{"compound": "(100)-oriented Co2InSc2 surface", "space_group": "P4/mbm", "method": "r2SCAN", "E_surf [J/m^2]": 1.51}
{"compound": "(100)-oriented FeGa4NaO8 surface", "space_group": "Pm", "method": "r2SCAN+U", "E_surf [J/m^2]": 1.24}
{"compound": "(100)-oriented IrMnSi surface", "space_group": "Pnma", "method": "r2SCAN", "E_surf [J/m^2]": 1.92}
{"compound": "(100)-oriented MgN2O4Sc2W surface", "space_group": "P1", "method": "r2SCAN", "E_surf [J/m^2]": 1.54}
{"compound": "(10-14)-oriented As7Cl6FTe7 surface", "space_group": "R3", "method": "r2SCAN+rVV10", "remark": "perhaps lowered by a distortion", "E_surf [J/m^2]": 0.31}
{"compound": "(100)-oriented IrNi11Ta6Te12 surface", "space_group": "Cm", "system": "non-spin-polarized", "method": "r2SCAN+rVV10", "E_surf [J/m^2]": 0.19}
{"compound": "defect chalcopyrite HgGa2Se4", "space_group": "I-4", "system": "(103) surface", "method": "r2SCAN+rVV10", "E_surf [J/m^2]": 0.59}
{"compound": "(20-21)-oriented S2ScZr surface", "space_group": "P6_3/mmc", "method": "r2SCAN+rVV10", "E_surf [J/m^2]": 1.47}